{"formula": "Au₃TaSe₂S₂", "sg": "Cmm2", "xc": "DFT (LDA)", "calculated band-gap energy [eV]": 0.16}